## TaW2N3 (P-6m2), +2% biaxial strain in the (0001) plane, other dimensions held
PBE results
average nearest-neighbor distance: 2.232 Å
shortest Ta–neighbor distance in the first coordination shell: 2.252 Å
maximum first-shell Ta–neighbour separation r_max: 2.252 Å

## MgZnO2 (Cmmm)
PBE+D3(BJ) results
atomic volume: 12.7 Å³/atom